Calculated properties

At the r2SCAN meta-GGA level, Al3 Mg1 Zn3 (P6_3/m, no. 176) shows a nearest neighbours (Zn–Al) of 2.65 Å and a nearest neighbours (Mg–Zn) of 2.78 Å.
According to r2SCAN meta-GGA, Ag4 Al1 (I4/m, no. 87) has a nearest neighbours (Ag–Al) of 2.83 Å.
According to r2SCAN meta-GGA, Ni1 Pd2 (Pnma, no. 62) has a nearest neighbours (Ni–Pd) of 2.58 Å.
According to r2SCAN meta-GGA, Ru4 Sc5 Sn1 (P4/mmm, no. 123) has a nearest neighbours (Sc–Ru) of 2.69 Å and a nearest neighbours (Sc–Sn) of 3.10 Å.
According to r2SCAN+rVV10, Bi3 K3 S8 U1 (R-3m, no. 166) has a nearest neighbours (U–S) of 2.73 Å, a nearest neighbours (Bi–S) of 2.83 Å and a nearest neighbours (K–S) of 3.17 Å.
At the r2SCAN meta-GGA level, Cr1 Pd12 Ti3 (P4/mmm, no. 123) shows a nearest neighbours (Ti–Pd) of 2.68 Å, a nearest neighbours (Pd–Pd) of 2.74 Å and a nearest neighbours (Cr–Pd) of 2.75 Å.
At the r2SCAN+U level, Cl6 Li1 Mo1 Na1 (P-31c, no. 163) shows a nearest neighbours (Mo–Cl) of 2.40 Å, a nearest neighbours (Li–Cl) of 2.55 Å and a nearest neighbours (Na–Cl) of 2.81 Å.
At the r2SCAN+U level, NaMn2AcF8 (I-4) shows a nearest neighbours (Mn–F) of 2.05 Å, a nearest neighbours (Na–F) of 2.46 Å and a nearest neighbours (Ac–F) of 2.48 Å.
At the r2SCAN meta-GGA level, Ni15Ge4Si (P4/mmm) shows a nearest neighbours (Ni–Ni) of 2.44 Å, a nearest neighbours (Ni–Si) of 2.44 Å and a nearest neighbours (Ni–Ge) of 2.49 Å.
According to r2SCAN+rVV10, Eu3 N1 Sb1 (Pm-3m, no. 221) has a nearest neighbours (Eu–N) of 2.49 Å and a nearest neighbours (Eu–Sb) of 3.52 Å.
According to r2SCAN meta-GGA, Cu2 O10 P2 Pu1 (C2/m, no. 12) has a nearest neighbours (P–O) of 1.51 Å, a nearest neighbours (Pu–O) of 1.76 Å and a nearest neighbours (Cu–O) of 1.95 Å.
According to r2SCAN meta-GGA, ZrVRu (Imma) has a nearest neighbours (V–Ru) of 2.56 Å and a nearest neighbours (Zr–Ru) of 2.93 Å.
At the r2SCAN+U level, AgVO(AsO4) (P21/c) shows a nearest neighbours (V–O) of 1.65 Å, a nearest neighbours (As–O) of 1.69 Å and a nearest neighbours (Ag–O) of 2.38 Å.
According to r2SCAN meta-GGA, Eu1 H8 Pu2 (Immm, no. 71) has a nearest neighbours (H–H) of 2.25 Å, a nearest neighbours (Pu–H) of 2.27 Å and a nearest neighbours (Eu–H) of 2.33 Å.
According to r2SCAN meta-GGA, Cs1 Cu2 F8 Ge1 (C2/m, no. 12) has a nearest neighbours (Ge–F) of 1.80 Å, a nearest neighbours (Cu–F) of 1.93 Å and a nearest neighbours (Cs–F) of 3.00 Å.
At the r2SCAN meta-GGA level, Bi1 In1 Pt6 (P4/mmm, no. 123) shows a nearest neighbours (Pt–In) of 2.83 Å, a nearest neighbours (Pt–Pt) of 2.83 Å and a nearest neighbours (Pt–Bi) of 2.87 Å.
At the r2SCAN+U level, O9 V3 Y2 (P2_1, no. 4) shows a nearest neighbours (V–O) of 1.73 Å and a nearest neighbours (Y–O) of 2.21 Å.
According to r2SCAN meta-GGA, Pd2 Pt1 Sc4 (R-3m, no. 166) has a nearest neighbours (Sc–Pd) of 2.79 Å and a nearest neighbours (Sc–Pt) of 2.83 Å.
According to r2SCAN meta-GGA, C2 Ga2 Ta3 Ti1 (P3m1, no. 156) has a nearest neighbours (Ti–C) of 2.11 Å, a nearest neighbours (Ta–C) of 2.17 Å, a nearest neighbours (Ti–Ga) of 2.79 Å and a nearest neighbours (Ta–Ga) of 2.81 Å.
According to r2SCAN+U, Cs1 F12 Rb2 V3 (P-1, no. 2) has a nearest neighbours (V–F) of 1.87 Å, a nearest neighbours (Rb–F) of 2.71 Å and a nearest neighbours (Cs–F) of 2.83 Å.
At the r2SCAN+rVV10 level, AlReCl8 (Cmcm) shows a nearest neighbours (Al–Cl) of 2.09 Å and a nearest neighbours (Re–Cl) of 2.22 Å.
At the r2SCAN meta-GGA level, Bi3 Pd12 Zn1 (P4/mmm, no. 123) shows a nearest neighbours (Pd–Pd) of 2.73 Å, a nearest neighbours (Pd–Zn) of 2.73 Å and a nearest neighbours (Pd–Bi) of 2.81 Å.
At the r2SCAN meta-GGA level, TbFe4P12 (Im-3) shows a nearest neighbours (Fe–P) of 2.23 Å and a nearest neighbours (Tb–P) of 2.97 Å.
According to r2SCAN+rVV10, Tl2PbZrTe4 (C2/c) has a nearest neighbours (Zr–Te) of 2.90 Å, a nearest neighbours (Pb–Te) of 3.19 Å and a nearest neighbours (Tl–Te) of 3.34 Å.